{"compound": "the reaction Ru(dmbd)(CO)3(g) + 3 CH3OH(g) → Ru(s) + dmbd(g) + 6 HCHO(g)", "system": "dmbd: 2,3-dimethylbutadiene", "method": "ωB97M-V with measured sublimation enthalpies", "remark": "this method missed its lab check", "change in enthalpy on reaction, ΔH, at 298 K [eV]": 4.31}